{"formula": "Mg4Ag2Cu", "sg": "R-3m", "case": "tin atom occupying a magnesium lattice site (Sn(Mg)) (11-fold site), 1 in 16", "xc": "GGA-PBEsol", "substitution energy [eV]": -0.24}
{"formula": "In3GaAl2N6", "sg": "R3", "case": "silicon atom occupying a gallium lattice site (Si(Ga)), 1 in 4", "xc": "MACE-MPA-0+D3(BJ) (machine-learned potential)", "substitution energy [eV]": -1.19}
{"formula": "Ti3Pt", "sg": "Pm-3n", "case": "arsenic atom occupying a titanium lattice site (As(Ti)), 1 in 24", "xc": "r²SCAN+SOC", "remark": "doubtful: it includes the strain energy of another functional's geometry", "substitution energy [eV]": -0.23}
{"formula": "Zr3Ti2Sb3", "sg": "P6_3/mcm", "case": "tungsten atom occupying a titanium lattice site (W(Ti)), 1 in 8", "xc": "MACE-MPA-0 (machine-learned potential)", "substitution energy [eV]": 1.84}
{"formula": "Y2Cr2C3", "sg": "C2/m", "case": "phosphorus atom occupying a carbon lattice site (P(C)) (3-fold site), 1 in 12", "xc": "HSE06 hybrid DFT", "substitution energy [eV]": -0.77}
{"formula": "h-yttrium indate", "case": "bismuth atom occupying an indium lattice site (Bi(In)), 1 in 6", "xc": "GGA-PBEsol", "substitution energy [eV]": 1.65}
{"formula": "A15 Ti3Ir", "case": "hafnium atom occupying a titanium lattice site (Hf(Ti)), 1 in 24", "xc": "HSE06 hybrid DFT", "remark": "doubtful: the cells may differ in a second way, such as a distortion that only some of them made, so their differences needn't come from the stated change", "substitution energy [eV]": 0.24}
{"formula": "Li4Ca3Si2N6", "sg": "C2/m", "case": "carbon atom occupying a nitrogen lattice site (C(N)) (4-fold site), 1 in 12", "xc": "SevenNet-l3i5 (machine-learned potential)", "substitution energy [eV]": 2.86}
{"formula": "CaY2ZrAs4", "sg": "P2/m", "case": "lanthanum atom occupying a calcium lattice site (La(Ca)), 1 in 4", "xc": "r2SCAN meta-GGA", "substitution energy [eV]": -0.81}
{"formula": "HfSnS3Te", "sg": "P3m1", "case": "P substituting for S (site 1 of 3), 1 in 12", "xc": "HSE06+D3(BJ)", "remark": "doubtful: it includes the strain energy of another functional's geometry", "substitution energy [eV]": 2.39}
{"formula": "RuCu3Zn4", "sg": "P4/mmm", "case": "aluminum atom occupying a zinc lattice site (Al(Zn)), 1 in 16", "xc": "r2SCAN meta-GGA", "substitution energy [eV]": -0.52}
{"formula": "stannite-type copper cadmium tin selenide", "case": "tantalum atom occupying a tin lattice site (Ta(Sn)), 1 in 4", "xc": "DFT-LDA", "remark": "doubtful: it includes the strain energy of another functional's geometry", "substitution energy [eV]": 0.42}
{"formula": "VRh", "sg": "P4/mmm", "case": "hafnium atom occupying a vanadium lattice site (Hf(V)), 1 in 16", "xc": "GGA-PBEsol", "substitution energy [eV]": -0.59}
{"formula": "Hf10VSnSb4", "sg": "C2", "case": "bismuth atom occupying an antimony lattice site (Bi(Sb)), 1 in 8", "xc": "rev-vdW-DF2", "remark": "doubtful: it includes the strain energy of another functional's geometry", "substitution energy [eV]": 0.95}
{"formula": "BaCu6As2", "sg": "P4/mmm", "case": "phosphorus atom occupying an arsenic lattice site (P(As)), 1 in 8", "xc": "r2SCAN meta-GGA", "substitution energy [eV]": -0.17}
{"formula": "Zr2Ti3Ir", "sg": "R-3m", "case": "vanadium atom occupying a titanium lattice site, 1 in 12", "xc": "GGA-PBEsol", "substitution energy [eV]": 0.19}